Calculated properties

[HSE06 on r²SCAN geometries] amorphous InZnO_x (In/Zn = 1/5), Zn atom (bonded to 5 O; 3.79 Å from the defect) at interstitial H (charge -1; as H on metal; nearest metals In at 1.8 Å, Zn at 1.8 Å, Zn at 2.8 Å, Zn at 2.9 Å and Zn at 3.0 Å) (remark: such values missed their lab check; a learned potential made the glass; usually not the lowest form at this charge): ⁶⁷Zn quadrupolar coupling constant C_Q = 33.6 MHz
[binary-encounter-Bethe (BEB) theory on G0W0 levels//ωB97X-D3(BJ)] gaseous MoH(CO), name: carbonylhydridomolybdenum (remark: not checked against measurements): Maxwell-averaged electron ionisation rate coefficient ⟨σv⟩ at Te = 2 eV = 7.7e-16 m³/s, Maxwell-averaged electron ionisation rate coefficient ⟨σv⟩ at Te = 3 eV = 4.5e-15 m³/s, Maxwell-averaged electron ionisation rate coefficient ⟨σv⟩ at Te = 5 eV = 2.2e-14 m³/s, Maxwell-averaged electron ionisation rate coefficient ⟨σv⟩ at Te = 10 eV = 8.7e-14 m³/s
[r²SCAN+rVV10] dicobalt hexacarbonyl tert-butylacetylene adsorbed on Ge(100)-(2×1), with one OH and one H on each dimer, and every OH on the same side of the row, molecularly adsorbed at 0.78 per nm² (remark: not checked against measurements): electronic adsorption energy ΔE_ads, exothermic negative = -0.83 eV
[r²SCAN+rVV10] RuCp2 adsorbed on α-cristobalite SiO2(101) with 4.9 NH2 per nm², molecularly adsorbed at 0.61 per nm² (remark: the surface is metastable, as it has a lower form): adsorbate net charge from Bader analysis = 0.02 e, adsorption-induced vacuum level shift = 0.06 eV
[ωB97M-V/SMD//B3LYP-D4] H₂PO₄⁻-mediated Ta–O bond scission in the Ta₂O₅ model cluster TaO(OH)₂-OTaO(OH)₂ in water, 3 additional explicit waters, etchant concentration 1 mol/L, via initial coordination of the entering group to the metal (remark: this method missed its lab check; includes the metal's uptake of water; the metal may hold too few waters; forms with a further bridge, which can be much lower, were left out): reactant complex (RC) electronic energy relative to infinitely separated reactants = -153.0 kJ/mol, electronic energy of TS1 (Ta–O bond formation) relative to the isolated reactants = -140.7 kJ/mol, electronic energy ΔE of intermediate 1 (bond unbroken, new ligand other than H₂O on the metal centre) with respect to the free reactants = -194.5 kJ/mol, TS2 electronic energy (H transfer, vs. free reactants) = -168.2 kJ/mol, electronic energy ΔE of intermediate 2 measured from the isolated reactants, with the bond retained and a new non-aqua ligand on the metal = -182.3 kJ/mol
[HSE06 on r²SCAN geometries] GaAs [F4̄3m], C on As's site at the Ga core of the Frank partial of vacancy type, b = 1/3⟨111⟩, ξ = ⟨110⟩, SF plane (111), best core geometry from the search, supercell length 16.0 Å per defect along the line (remark: not checked against measurements; includes the potential of a charged line, which depends on the cell): +1/-1 charge-state transition energy at the dislocation core, referenced to the bulk valence band edge = 0.47 eV
[r²SCAN+rVV10] a regular Si-O bond near the interface of amorphous SiO2 on β-Ga2O3(-201), 1.7 Å into the amorphous SiO2 from interface 1, total charge 0, reaction: Si-O + HF → Si-F + H-O (remark: one path at one site in one model; the bonds that change differ from those named; an end point may not be fully relaxed; the reactants have a lower arrangement; not checked against measurements): ΔEIS vs. neutral site + HF(g) = -0.27 eV
[r²SCAN] monoclinic ZrO2 [P21/c], Au on Zr's site, charge -3 (remark: such values missed their lab check): initial-state shift in O 1s core-electron binding energy (ΔCEBE) from its perfect-crystal value, for a single atom 2.0 Å from the defect center = -0.16 eV, initial-state shift in O 1s core-electron binding energy (ΔCEBE) from its perfect-crystal value, for a single atom 2.2 Å from the defect center = -0.25 eV, initial-state shift in O 1s core-electron binding energy (ΔCEBE) from its perfect-crystal value, for a single atom 2.4 Å from the defect center = -0.95 eV, initial-state shift in O 1s core-electron binding energy (ΔCEBE) from its perfect-crystal value, for a single atom 2.5 Å from the defect center = -0.97 eV, O 1s binding-energy shift from the defect-free crystal in the initial-state approximation (average of 2 atoms 2.8 Å from the defect center) = -1.00 eV, initial-state shift in O 1s core-electron binding energy (ΔCEBE) from its perfect-crystal value, for a single atom 3.0 Å from the defect center = -1.14 eV
[G0W0@ωB97X-D3(BJ)//ωB97X-D3(BJ)] gaseous Al(iBu)Cl2, name: dichloro(isobutyl)aluminium: IE of occupied level 1, numbered from the top with degenerate levels merged = 10.5 eV
[harmonic transition-state theory on optB88-vdW//rev-vdW-DF2] reaction Ni(EtCp)2* → Ni(EtCp)* + (EtCp)* on Al/Ni-terminated NiAl(110) precovered with 11.0 H per nm², slab cell with a surface area of 1.64 nm² (remark: the same calculation in rev-vdW-DF2 missed its lab check on clean surfaces' barriers; any barrier to entering the layer is left out; may be too fast, as any rise to the separated fragments isn't counted): log₁₀ of the reaction probability per gas-surface collision at 300 °C, without blocking by the layer = -3.0
[HSE06 on r²SCAN geometries] In-Ga-Zn oxide (amorphous, 2:1:3 metal atomic ratio), O atom (bonded to 1 Ga and 3 Zn; 3.86 Å from the defect) at interstitial H (charge -1; as a hydroxyl; nearest metals Zn at 2.5 Å, In at 2.5 Å, Zn at 2.5 Å, Zn at 2.6 Å and In at 2.7 Å) (remark: such values missed their lab check; a learned potential made the glass; it may ionize in a larger cell; metals trap two of the electrons, and in HSE06 such forms are almost never as stable as charge +1): C_Q(¹⁷O) = 0.99 MHz
[HSE06 on r²SCAN geometries] an extra Au atom in amorphous SiO2, mean over cells' lowest sites (remark: not checked against measurements; a learned potential made the glass; inside a band): (2+/+) thermodynamic transition level above the valence band edge = -0.04 eV
[r²SCAN+rVV10] SrF₂(111), reaction Sr* + 2 F* + 2 Zn(C2H5)2(g) → Sr vacancy + Sr(C2H5)2(g) + 2 ZnF(C2H5)(g) at a top Sr atom (originally bonded to 7 F), 1.29 nm² slab cell (remark: this method missed its lab check on which materials etch): net reaction energy per atom removed = 9.95 eV
[r²SCAN-D4/SMD//B3LYP-D4] HOAc-aided hydrolytic cleavage of Si-O in SiF₃-OSi(OH)₃ in water, SiF₃-OSi(OH)₃ being a cluster model of SiO₂, with 3 extra explicit water molecules and 1 M etchant, via an associative route (remark: this method missed its lab check): ΔGRC relative to isolated reactants (T = 25 °C) = 4.2 kJ/mol, ΔG of TS1 for Si-O bond formation at 25 °C with respect to the separate reactants = 11.5 kJ/mol, relative Gibbs energy of intermediate 1 (adduct, 25 °C, separated reactants = 0) = -1.9 kJ/mol, Gibbs free energy of TS2 (Si–O bond formation) relative to the separated reactants at 25 °C = 21.9 kJ/mol, ΔG of the second intermediate vs. separated reactants (adduct, 25 °C) = 1.2 kJ/mol, Gibbs energy ΔG at 25 °C of the third intermediate (an adduct) referenced to infinitely separated reactants = 16.6 kJ/mol
[PBEsol on HSE06 geometries] HfO2 [Pca21], Ti on Hf's site next to interstitial H, charge +2, spin 1/2, about C1 symmetry, nucleus: Hf with 7 O at 2.03 to 2.23 Å, 3.17 Å from the atom with the most spin (remark: the electron may be partly the host's own): atomic spin population (Voronoi partitioning) = -0.004 electrons
[HSE06 (partly with r²SCAN force constants) + T-matrix and Boltzmann transport] GaN, silicon on the nitrogen site (SiN), neutral spin-1/2 center, direction-averaged (remark: the same calculation in r2SCAN missed its lab check; leaves out scattering by the defect's spin or reorientation; the change in the bonds probably reaches beyond the atoms calculated; from a small supercell, whose images affect the defect strongly): lattice heat conductivity for 1 × 10¹⁷ defects per cubic centimetre at room temperature = 237 W m⁻¹ K⁻¹, lattice component of the thermal conductivity at room temperature with 1 × 10¹⁸ defects per cm³ = 227 W m⁻¹ K⁻¹, phonon contribution to the thermal conductivity at room temperature with 1 × 10¹⁹ defects per cm³ = 172 W m⁻¹ K⁻¹, lattice thermal conductivity κL (300 K, 1e20 defects/cm³) = 73.8 W m⁻¹ K⁻¹
[binary-encounter-Bethe (BEB) theory on G0W0 levels//ωB97X-D3(BJ)] gaseous Zr(NEtMe)2, name: bis(ethylmethylamido)zirconium (remark: not checked against measurements; a ground state's spin is unsure; spin-contaminated): total electron impact ionisation cross-section at 8 eV = 1.68 Å², total electron impact ionisation cross-section at 10 eV = 3.34 Å², total electron impact ionisation cross-section at 12 eV = 5.04 Å², total electron impact ionisation cross-section at 15 eV = 8.23 Å², total electron impact ionisation cross-section at 20 eV = 14.6 Å², total electron impact ionisation cross-section at 30 eV = 23.1 Å²
[DD-r²SCAN] cubic Y₂O₃ [Ia3̄], silicon on the yttrium site (SiY), on Y bonded to 6 O at 2.28 Å on average, magnetization 1 μB per cell at charge 0 and 0 μB per cell at charge -1, not the lowest-energy form at charge 0 (remark: it has rearranged away from the named sites; one charge is never the lowest (negative U); such barriers missed their lab check, and real ones can be far lower): electron capture barrier Eb (classical, CCD, initial charge state q = 0) = 0.09 eV, nonradiative electron capture barrier in the Marcus approximation, charge state 0 before capture = 0.08 eV
[B3LYP-D4/C-PCM] second intermediate in the aqueous oxidation of the Si-Si bond of SiF3-SiF3 (a cluster model of silicon) by peracetic acid, 3 further explicit waters, etchant at 1 mol/L, multistep oxidation; at this point: with the bond whole: silicon–silicon separation along the bond to the leaving group = 2.345 Å
[r²SCAN on HSE06 geometries] 4H-SiC, cadmium on the silicon site (CdSi), 4H polytype, charge -1, spin 1/2, on the hexagonal site of Si, about C1 symmetry, nucleus: Si with 4 C at 1.85 to 1.89 Å, 1.85 Å from the atom with the most spin (remark: the isotropic part lacks core polarization): ²⁹Si Fermi contact term = 25.4 MHz, anisotropic ²⁹Si hyperfine constant b (A∥ = a + 2b) = -1.11 MHz
[G0W0@ωB97X-D3(BJ)//ωB97X-D3(BJ)] gaseous Ta(NtBu)(NH2)2, name: diamido(tert-butylimido)tantalum (remark: not checked against measurements): IE of occupied level 7, numbered from the top with degenerate levels merged = 11.9 eV, IE of occupied level 8, numbered from the top with degenerate levels merged = 12.8 eV, IE of occupied level 9, numbered from the top with degenerate levels merged = 13.0 eV, IE of occupied level 10, numbered from the top with degenerate levels merged = 13.5 eV, IE of occupied level 11, numbered from the top with degenerate levels merged = 14.0 eV, IE of occupied level 12, numbered from the top with degenerate levels merged = 14.8 eV
[PBEsol on HSE06 geometries] beta-Ga₂O₃ [C2/m], hafnium–lithium defect pair (HfGa–LiGa), charge 0, spin 1/2, on the Ga site with 6 O at a mean 2.00 Å and the Ga site with 6 O at a mean 2.00 Å, about C1 symmetry, nucleus: O with 3 Ga at 1.84 to 1.96 Å, 2.99 Å from the atom with the most spin: ¹⁷O isotropic hyperfine coupling constant = -5.46 MHz, ¹⁷O anisotropic hfi parameter (A∥ − a)/2 = -8.83 MHz, ¹⁷O CQ = 4.13 MHz, atomic spin population (Voronoi partitioning) = 0.055 electrons
[PBEsol ΔSCF on r²SCAN+rVV10 geometries] bare (110) surface of rutile SnO₂, C atom (in C5HF6O2; bonded to H and 2 C) of reacted hexafluoroacetylacetone (enol) (split into C5HF6O2 (on Sn) and H (on O)), surface concentration Γ = 0.78 nm⁻² (remark: its lab check passed, but had no case like this; other products may be lower): C 1s core-level binding energy (CLBE, from the surface's pre-adsorption vacuum level, aligned to one measured peak) = 290.59 eV
[HSE06 on r²SCAN geometries] In-Ga-Zn oxide (amorphous, 3:1:1 metal atomic ratio), Zn atom (bonded to 4 O; 2.79 Å from the defect) at an O vacancy holding one H (charge -1; as H on metal; the missing O was bonded to 3 In and 1 Ga; nearest metals Ga at 1.6 Å, In at 1.8 Å, In at 2.3 Å, In at 2.7 Å and In at 3.4 Å) (remark: such values missed their lab check; a learned potential made the glass; metals trap two of the electrons, and in HSE06 such forms are almost never as stable as charge +1): ⁶⁷Zn quadrupolar coupling constant C_Q = -31.2 MHz
[rev-vdW-DF2//r²SCAN+rVV10] (0001) surface of β-Si₃N₄ covered with NH₂ (6.0 nm⁻²) and NH (6.0 nm⁻²), reaction Ta-N-H* + BCl3 → Ta-N-BCl2* + HCl (next cycle's ligand exchange; following N-H* + TaCl5 → N-TaCl4* + HCl and then N-TaCl4* + NH3 → N-TaCl3(NH2)* + HCl and then N-TaCl3(NH2)* + NH3 → N-TaCl2(NH2)2* + HCl and then N-TaCl2(NH2)2* + NH3 → N-TaCl(NH2)3* + HCl and then N-TaCl(NH2)3* + NH3 → N-Ta(NH2)4* + HCl; the grafted Ta is bonded to one NH of the surface), A_cell = 1.50 nm² (remark: not checked against measurements): energy change on reactant adsorption (adsorbed minus separated) = -2.00 eV, energy of reaction ΔEr (reactants and products both separated) = -0.56 eV, reaction energy from separated reactants to separated products at the most favorable site found = -0.76 eV, ΔE_rxn from separated reactants to products still adsorbed on the surface = -1.76 eV, desorption energy E_des of the gaseous product = 1.19 eV
[PW6B95-D3(BJ)//ωB97X-D3(BJ)] homogeneous gas-phase protolytic reaction between TaCl₂F₃ and HCl producing TaCl₃F₂ and HF (remark: the same calculation in ωB97M-V missed its lab check on transition metals' reaction enthalpies): molar reaction enthalpy ΔrH at T = 298 K = 25.9 kJ/mol
[DD-PBE0 on HSE06 geometries] Si, sulfur–zinc defect pair (SSi–ZnSi), charge +1, spin 1/2, about Cs symmetry, nucleus: Si with 3 Si at 2.32 to 2.36 Å and 1 Zn at 2.41 Å, with the most spin, mean of 2 alike (remark: probably depends on the cell's size): atomic spin population (Voronoi partitioning) = 0.121 electrons
[r²SCAN+rVV10 on r²SCAN geometries] Sn_i in amorphous ZrO₂, charge state +2, EF at midgap, averaged over the lowest-energy site of each cell (remark: not checked against measurements; a learned potential made the glass): solution energy with respect to elemental bulk Sn = -0.27 eV, solution energy relative to a free tin atom = -3.66 eV
[PBEsol] Al₃Sc [Pm3̄m], randomly placed Re atoms on Al sites, 12.0 defects per 100 lattice sites, i.e. 16% of the Al sublattice: typical Re–Re nearest-neighbor distance = 2.70 Å, typical interatomic distance from rhenium to the closest scandium atom = 2.82 Å, typical interatomic distance from rhenium to the closest aluminum atom = 2.73 Å, typical Sc–Sc nearest-neighbor distance = 4.00 Å, typical interatomic distance from scandium to the closest aluminum atom = 2.81 Å, typical Al–Al nearest-neighbor distance = 2.76 Å
[rev-vdW-DF2] bare Nb(110), ordered monolayer of the carboxylic acid C11H5F17O2 (R-COOH → RCOO* + ½ H2, R = 1H,1H,2H,2H-perfluorodecyl), 3.26 molecules per nm², 1 per cell (remark: this kind of calculation missed its lab check; such changes were mostly too negative; a carboxylate has bent over, and binds through its carbon too): ΔWF upon coating = 0.70 eV
[RPBE//rev-vdW-DF2] reaction Ru(chd)(CO)3* → Ru(chd)(CO)2* + CO* on Ru(10-15) precovered with 5.9 O per nm², 1.69 nm² cell, chd: 1,3-cyclohexadiene (remark: the layer rearranges into a higher form than its reference, and a lower one may exist; the search may have missed a lower arrangement of the layer; the top lies below the separated reactants or products): TS energy vs. gas-phase reactant = 0.19 eV
[HSE06] ZnO, iridium on the zinc site (IrZn), charge +1, spin 1, about Cs symmetry, nucleus: Ir with 5 O at 2.01 to 2.14 Å, part of the defect and with the most spin: atomic spin population (Voronoi partitioning) = 1.420 electrons, PAW-sphere s spin population of the atom = 0.107 electrons, PAW-sphere p spin population of the atom = 0.022 electrons, d-orbital spin population in the atom's PAW sphere = 1.284 electrons, f component of the site's PAW-sphere spin magnetisation = 0.001 electrons